- (11$\bar{2}$0)-oriented HgK$_4$P$_2$ surface [R$\bar{3}$m, no. 166], 8.4 Å film: DFT-PBEsol theoretical band gap 0.41 eV
- Ta3Mo [Fm-3m], (110) surface, 6.9 Å film: DFT-PBEsol theoretical band gap 0.00 eV